Calculated properties

| Crystal | Space group | Case | Functional | Remark | Result |
|---|---|---|---|---|---|
| Sr<sub>2</sub>IrCuO<sub>6</sub> | I4/m | - | PBEsol | not the ground state | minimum optical phonon frequency ω<sub>min</sub> at the Γ point (imaginary modes negative) 111.6 cm-1 |
| MnFe<sub>3</sub>Ni<sub>2</sub> | C2/m | (001) surface, 5.2 Å thick | PBEsol | - | net magnetization 2.21 μB/atom |
| Ti6Ni2N | C2/m | (100) surface, 15.1 Å film | r2SCAN | - | E<sub>vac</sub> − E<sub>F</sub> 4.57 eV |
| MgCd<sub>3</sub>Te<sub>3</sub>Se | R3m | - | r2SCAN | - | V/N 33.1 Å³/atom |
| Pt<sub>2</sub>AgSe<sub>4</sub> | P2/m | - | r2SCAN | - | length of lattice vector a 6.570 Å; cell length b 7.503 Å; length of lattice vector c 7.138 Å |
| WAlO<sub>4</sub> | C2/m | - | PBEsol | - | calculated E<sub>gap</sub> 1.08 eV |
| ordered CaMg<sub>1.5</sub>Zn<sub>0.5</sub> | P6<sub>3</sub>/mmc | (10-10) surface, 5.3 Å thick | HSE06 | doubtful: it includes the strain energy of another functional's geometry | surface energy γ 0.68 J/m² |
| thortveitite-type In<sub>2</sub>Si<sub>2</sub>O<sub>7</sub> | - | substitutional Mo on the In site, 1 of 6 replaced | r2SCAN | - | substitutional energy 0.87 eV |
| RhCo | I4<sub>1</sub>/amd | (001) surface, 12.9 Å thick | HSE12s | doubtful | E<sub>vac</sub> − E<sub>F</sub> 4.15 eV |
| RuIrCo<sub>3</sub> | Imm2 | (010) surface, 3.5 Å thick | PBEsol | - | near-Fermi-level density of states (DOS, window half-width ≈ 0.2 eV) 1.726 states/eV per atom; spin polarisation near the Fermi level -32.28 %; highest spin magnetic moment among all atomic sites 1.525 Bohr magnetons |
| Hf<sub>2</sub>GeSb | P6<sub>3</sub>/mmc | neutral antisite Sb on the Ge sublattice, 32-atom cell, μ<sub>i</sub> = μ<sub>i</sub>(pure element) | r2SCAN+SOC | doubtful: it includes the strain energy of another functional's geometry | ΔE<sub>f</sub> 0.58 eV |
| Ba<sub>2</sub>Ti<sub>2</sub>O<sub>5</sub> | P4/mmm | neutral Ti self-interstitial, supercell of 36 atoms | HSE06 | - | near-Fermi-level density of states (DOS, window half-width ≈ 0.4 eV) 0.274 states/eV per atom |
| Sc<sub>3</sub>Co<sub>2</sub>Zn | P4/mmm | (110) surface, 8.7 Å thick | mBEEF | - | E<sub>vac</sub> − E<sub>F</sub> 3.78 eV |
| TiCrIrZn | F-43m | - | r2SCAN | - | net magnetization 0.75 μB/atom |
| Rb<sub>2</sub>NaNbOF<sub>5</sub> | I4mm | substitutional Cl on the F site (4-fold site), 1 of 20 replaced | PBEsol | doubtful: the average over energy may be far from the value at the Fermi level itself, and can even change the other way | near-Fermi-level density of states (DOS, window half-width ≈ 0.4 eV) 0.289 states/eV per atom |
| La2Y3ScTe6 | P-1 | neutral Sc-on-Y antisite (site 2 of 2), 36-atom cell, from the pure elements | r2SCAN | - | ΔE<sub>f</sub> 0.59 eV |